r2SCAN+rVV10 predicts that the reaction O-H* + Mo(NtBu)2(NMe2)2 → O-Mo(NtBu)(NHtBu)(NMe2)2* (Mo(NtBu)2(NMe2)2 = bis(tert-butylimido)bis(dimethylamido)molybdenum) on a-SiO₂ (4.1 OH/nm²) (A = 1.45 nm² per cell) (remark: one patch of a glass that a learned potential made; the reference surface relaxed to a lower form; the slab has a lower form) has a Bader charge of the reacting O atom at the transition state of -1.52 e, a Bader charge of the reacting H atom at the transition state of 0.59 e, a Bader charge of the reacting Mo atom at the transition state of 2.27 e and a Bader charge of the reacting N atom at the transition state of -1.20 e.